Q: What does hybrid DFT (HSE06) give for iridium replacing titanium in rutile TiO2 (net spin 1 μB at charge 0 and 0 μB at charge -1) (remark: depends on the cell's size)?
A: The (0/1−) level relative to the valence band maximum is 1.88 eV and the (0/1−) level's depth below the conduction band minimum is 1.54 eV.